DFT results

r2SCAN ΔSCF on r2SCAN+rVV10 geometries gives an F atom (in a molecule with no bond to the surface; bonded to C; F-C 1.36 Å; one of 2 alike) of intact adsorbed hexafluorobutadiene on amorphous SiO$_2$ with a surface OH density of 4.1 nm⁻² (0.69 nm⁻² coverage) (remark: its lab check passed, but had no case like this; one small patch, and a learned potential made the glass; the surface is metastable, as it has a lower form) a core-level F 1s binding energy (from the vacuum level of the adsorbate-free surface, calibrated to one measured line) of 693.05 eV.

RPBE//rev-vdW-DF2 gives Al(Me-amd)(CH$_3$)$_2$(ads) → Al(CH$_3$)$_2$(ads) + Me-amd(ads) on CoAl(110) (Al/Co-terminated) (Me-amd: N,N'-dimethylacetamidinate) (remark: this method puts whole depositions too far uphill; a bond is so stretched that an adsorbate may be little more than its pieces) a reaction energy (each species adsorbed separately) of -0.20 eV.

r2SCAN gives an In atom (bonded to 5 O; 3.97 Å from the defect) at interstitial H (charge -1; as H on metal; nearest metals In at 1.9 Å, In at 1.9 Å, Ga at 3.2 Å, Ga at 3.2 Å and Zn at 3.3 Å) in reduced-density amorphous InGaZnO$_4$ (ρ = 4.75 g cm⁻³) (remark: such values missed their lab check, which had only other elements; a learned potential made the glass; usually not the lowest form at this charge; includes a lasting rearrangement of the glass) a quadrupole coupling C_Q of ¹¹⁵In of -235 MHz and a field-gradient asymmetry η of 0.72.

rev-vdW-DF2 predicts that loss of one Cl atom from adsorbed SiCl$_3$F to the surface, forming SiCl$_2$F* and Cl*, on Si-terminated WSi$_2$(112) in the tetragonal phase (remark: this method missed its lab check; DFT didn't follow the whole path; the saddle is mainly another motion than the bond's breaking) has an activation barrier from the adsorbed reactant of 0.33 eV and an energy of the transition state relative to the gas-phase reactant of -0.07 eV.

r2SCAN ΔSCF on r2SCAN+rVV10 geometries predicts that a C atom (in C9H17HfN2; bonded to H, 2 C and Hf; one of 5 alike) of the adsorbed product of the step O-H* + HfCp(NMe2)3 → O-Hf(C5H5)(NMe2)2* + HNMe2 on HfO$_2$(-111) (monoclinic, hydroxylated, 2.3 terminal OH nm⁻² + 2.3 bridging OH nm⁻²) (0.76 nm⁻² coverage) (remark: its lab check passed, but had no case like this; the product may have lower forms) has a core-level C 1s binding energy (from the vacuum level of the adsorbate-free surface, calibrated to one measured line) of 289.61 eV.

LDA on r2SCAN+rVV10 geometries gives an MFM capacitor at 0 V (ferroelectric: tetragonal P4mm BaTiO$_3$ (001), both electrodes: Pd (001)) (17 cation planes thick, ending in TiO2, fcc Pd strained to fit the film, abrupt single-domain model) (remark: the same calculation in r2SCAN+rVV10 missed its lab check; carriers spilled into the film in r2SCAN+rVV10, so barriers and fields reflect a pinned band edge, not the interface; includes any change in the interface's bonding) a change in the electron barrier on polarization switching (pointing away from the electrode minus toward it) of 0.53 eV.

HSE06 ΔSCF on r2SCAN geometries gives the metal atom (of those within 4 Å) whose 1s level changes most at an O vacancy (charge +2) in amorphous mixed oxide of indium, gallium and zinc in the atomic proportions 3:1:1 (remark: not checked against measurements; a learned potential made the glass; without the cell's charged background, about 0.2 eV higher per unit of positive charge; some sites include a lasting rearrangement of the glass) a core-level Zn 2p binding-energy shift (relative to its element's mean in the defect-free film, mean over 5 sites where that is Zn) of 0.67 eV, a core-level Zn 2p binding-energy shift (relative to its element's mean in the defect-free film, lowest of 5 sites where that is Zn) of 0.43 eV and a core-level Zn 2p binding-energy shift (relative to its element's mean in the defect-free film, highest of 5 sites where that is Zn) of 1.05 eV.

scalar-relativistic CCSD(T) gives an isolated pair of neutral P and Ir atoms (lowest electronic state found, head-on collision, by centre-of-mass energy) (remark: not checked against measurements) a distance of closest approach (at 1000 eV) of 0.581 Å.